| Crystal | Space group | System | measured | Theory | Remark | Result |
|---|---|---|---|---|---|---|
| cadmium thiogallate (CdGa2S4) | - | - | - | GGA-PBEsol | - | formation energy -0.70 eV/atom |
| Cs2LiGaHF5 | Cm | - | - | GGA-PBEsol | - | mean distance from F to its 2 nearest neighbours 1.971 Å; mean distance from H to its 2 nearest neighbours 1.973 Å |
| GeS | - | 2D form | - | GGA-PBEsol | - | lattice constant a 3.752 Å; height between the outermost atoms 2.407 Å |
| LiCuO | I4/mmm | - | - | PBE+D3 | - | calculated band gap 1.37 eV |
| PdNiSi4 | R-3m | (11-20) slab, film 5.9 angstroms in thickness | - | r²SCAN | doubtful: it includes the strain energy of another functional's geometry | surface energy 1.15 J/m2 |
| NaLi3F4 | Pm-3m | - | - | PET-OMat-S+D3(BJ) (machine-learned potential) | - | volume 9.4 Å³/atom |
| ZrSiC2 | P3m1 | Nb_Zr center (site 1 of 3), 16.7% Nb-doped | - | HSE06 | - | calculated gap between filled and empty levels 0.000 eV; largest spin moment on one atom 0.462 μB |
| diamond cubic Si | Fd-3m | (001) surface, 8.2 Å film, hydrogen-capped | - | GGA-PBE | - | electron affinity 3.67 eV |
| InSb-I | - | (110) slab, film 7.0 angstroms in thickness | bulk InSb (zincblende, F-43m): band gap 0.17 eV (300 K) | GGA-PBE | - | calculated band gap 0.33 eV |
| MoTe2 | P21/m | 2D form, 1 ML | - | LDA (VWN) | - | density of states within about 0.2 eV of the Fermi level 0.268 states/eV per atom |
| δ-WN | - | (11-20) slab, film 7.1 angstroms in thickness | - | GGA-PBE | - | density of states within about 0.2 eV of the Fermi level 0.620 states/eV per atom |
| TaSi | Fm-3m | - | - | GGA-PBEsol | - | density of states within about 0.4 eV of the Fermi level 0.600 states/eV per atom |
| Hf2ZrSe6 | C2/m | - | - | PBE+D3(BJ) | - | volume 24.3 Å³/atom |
| CoPdAs | Pnma | (100) slab, film 13.0 angstroms in thickness | - | GGA-PBEsol | - | density of states within about 0.2 eV of the Fermi level 0.646 states/eV per atom |
| PbSnSTe | R3m | (11-20) slab, film 6.5 angstroms in thickness | - | GGA-PBEsol | - | electron affinity 4.07 eV |
| Ta3Ti | Fm-3m | Vac_Ti⁰ center, 32-atom supercell, Ti-rich conditions | - | r²SCAN | doubtful: it includes the strain energy of another functional's geometry | formation energy 2.38 eV |